Simulation summary

Hg2Cd3SeTe4 (R3m), ε_biax = -1.6% in the (10-10) plane by r2SCAN => length of lattice vector c 55.14 Å, theoretical density 6.580 g/cm^3, average nearest-neighbor distance ⟨dNN⟩ 2.775 Å, min. Cd–1NN distance 2.722 Å, longest Cd bond length in the first coordination shell 2.829 Å, εzz (z normal to the (10-10) plane) 1.648 %
ZnPtHfMg (F-43m), ε_biax = -0.75% in the (001) plane by r2SCAN => mean atomic volume 16.8 Å^3/atom
WAs2 (C2/m), +2.4% biaxial strain in the (010) plane by r2SCAN => D(E) averaged from about 0.2 eV below to about 0.2 eV above EF 0.391 states/eV per atom, elastic strain energy 20.11 meV atom⁻¹, average in-plane stress (σxx + σyy)/2 (tensile > 0) 7.341 GPa
MgGeAsP (I212121) by PBEsol (remark: doubtful) => average ε∞ 10.87, mean long-wavelength refractive index 3.296
rock-salt cadmium sulphide by HISS => theoretical minimum direct band gap 3.493 eV [measured: CdS (P63mc): band gap 2.4 eV (295 K)]
AlGd3O (P-4m2) by r2SCAN => formation energy from the elements -1.42 eV/atom
AuScO2 (R-3m) by vdW-DF2 => mean atomic volume 15.0 Å^3/atom
PtV2HfS8 (C2/m) by HSE06 => maximum atom-resolved spin moment 1.063 μ_B
Bi2ScAlO6 (R3) by LDA => electron effective mass m* 0.55 m₀
CuRbCl2 (P4/nmm) by r2SCAN => formation energy from the elements -1.38 eV/atom
GaInCdTe4 (I-4) by PBEsol => electron effective mass m* 0.09 m₀
C15 V2Ta (Fd-3m), under uniaxial strain of -3% in the [110] direction, other dimensions fixed by r2SCAN (remark: without LO-TO splitting) => ω_max(Γ) 380 cm-1
Sn2HfS4Se2 (Cm), ε_biax = +1.2% in the (001) plane by rVV10 => elastic strain energy 2.585 meV atom⁻¹, average in-plane stress (σxx + σyy)/2 (tensile > 0) 1.374 GPa
AuTlI2 (C2/m), -0.5% [001] uniaxial strain by HSE06 => theoretical VBM–CBM gap 2.35 eV
Li2NaAsBr6 (R-3) by r2SCAN => mean atomic volume 27.0 Å^3/atom
La4Ba2SO7 (R3m), ε_biax = +4.5% in the (0001) plane by PBEsol => elastic strain energy 37.16 meV atom⁻¹, average in-plane stress (σxx + σyy)/2 (tensile > 0) 5.996 GPa